| formula | symmetry | case | theory | remark | ionization potential [eV] |
|---|---|---|---|---|---|
| trirutile WV2O6 | - | (001) slab, 4.3 Å film | DFT-HSE06 | - | 4.26 |
| Sr2UCu2S5 | C2/m, no. 12 | (010) slab, 7.8 Å film | DFT-PBEsol | - | 3.83 |
| Te2Se | - | neutral Se_Te (3-fold site) in a sheet, 48-atom cell | DFT (LDA) | doubtful | 5.93 |
| Mg2Pb2SnS5 | R3m, no. 160 | (11-20) slab, 7.9 Å film | vdW-DF2 | doubtful: the cells may differ in a second way, such as a distortion that only some of them made, so their differences needn't come from the stated change | 5.31 |
| PtSnSe | Pca2_1, no. 29 | (100) slab, 12.5 Å film | DFT-HSE06 | - | 4.83 |
| germanium phosphide | - | Si_P in a sheet, 1 in 18 | DFT-PBEsol | - | 5.46 |
| ZnSb2 | P2_1/c, no. 14 | (001) slab, 8.6 Å film | HSEsol+SOC | - | 4.84 |
| barium hexafluoroplumbate | R-3, no. 148 | (11-20) slab, 11.1 Å film | mBEEF | - | 9.87 |
| CsThS2F | P2_1/m, no. 11 | (010) slab, 8.4 Å film | DFT-r2SCAN | - | 4.66 |
| GaAlB2P4 | Cm, no. 8 | (010) slab, 3.5 Å film | DFT-HSE06 | - | 6.21 |
| CdHgTe2 | - | (001)-cut slab, about 12 Å thick (on the ordered crystal's own axes) | HSE12s | - | 5.12 |
| GeSbSe | C2/m, no. 12 | freestanding sheet, 2 layers | PBEsol+D3(BJ) | - | 4.54 |
| BaScAuS3 | P2_1/m, no. 11 | (010) slab, 7.8 Å film | DFT-PBEsol | - | 5.31 |
| CuHg2BS4 | I-4, no. 82 | (100) slab, 13.6 Å film | DFT-HSE06 | - | 6.23 |
| Cu2TeBr6 | R-3 | sheet, 1 layer | TM | - | 5.78 |
| CsCaSbBr6 | P312 | (11-20) surface, 11.0 Å film | DFT-HSE06 | - | 7.13 |
| Ga3PAs2 | C222_1, no. 20 | (110) slab, 15.9 Å film | DFT-HSE06 | - | 5.24 |
| In4GaP4As | Imm2 | (010) surface, 6.2 Å film | DFT-HSE06 | - | 5.42 |
| nickel tungstate | P2_1/c, no. 14 | (010) slab, 7.0 Å film | DFT-r2SCAN | - | 7.36 |
| KGaSe2 | C2/c | (001) surface, 21.4 Å film | SCAN+rVV10 | - | 5.56 |
| MgCd2Se3 | C2/m, no. 12 | (110) slab, 11.2 Å film | DFT-r2SCAN | - | 5.19 |
| InGa4PAs4 | Imm2, no. 44 | (010) slab, 8.1 Å film | PBEsol+D3(BJ) | - | 4.90 |
| Sb4S3Te3 | P2/m, no. 10 | freestanding sheet, 1 layer | HSE06+D3(BJ) | - | 5.18 |
| Na2TiO3 | C2/c, no. 15 | (001) slab, 10.0 Å film | LAK | - | 5.40 |
| NaLi2LaP2 | P-3m1, no. 164 | (10-10) slab, 11.1 Å film | DFT-r2SCAN | - | 4.04 |
| Sr5Se4Te | I4/m, no. 87 | (100) slab, 9.9 Å film | GAM | - | 4.31 |
| CsAsH2 | Cm | (010) surface, 5.9 Å film | DFT-PBEsol | - | 3.55 |
| Ca2SnS4 | Pbam, no. 55 | (100) slab, 17.6 Å film | r2SCAN+D3(BJ) | - | 5.57 |
| Bi2S2Se | Immm, no. 71 | (010) slab, 8.3 Å film | TM | - | 5.29 |
| Cs2Po5 | C2/m, no. 12 | (001) slab, 5.3 Å film | vdW-DF-C09 | - | 2.99 |
| Cu2CrS4 | - | sheet | r2SCAN+rVV10 | - | 5.57 |
| MgNiO3 | R-3 | (0001) surface, 4.5 Å film | TASK | - | 4.02 |